Computed values

[RPBE on r2SCAN+rVV10 geometries] single Mo atom on suspended single-layer 1T-TiS2 with one V_S in the top face (remark: the same calculation in r2SCAN+rVV10 missed its lab check): binding energy (at its deepest site, against the free atom, positive if bound) = 3.95 eV, energy relative to the free atom (at the transition state for passing through) = -2.36 eV, energy relative to an adatom on the pristine sheet (at its deepest site) = 0.03 eV, energy relative to an adatom on the pristine sheet (at the transition state for passing through) = 1.62 eV